## 3C-carborundum, point defect Ag_C, q = +3
HSE06 (partly with r²SCAN force constants) + T-matrix results
remark: not checked against measurements; the defect's scattering is probably a little low; a weak resonance can come from the cell's size; from a small supercell, whose images affect the defect strongly
resonant phonon-scattering frequency: 1.8 THz

## diamond (carbon), point defect Zn_i, q = +2
HSE06 (partly with r²SCAN force constants) + T-matrix results
remark: not checked against measurements; from a small supercell, whose images affect the defect strongly
resonant phonon-scattering frequency: 5.0 THz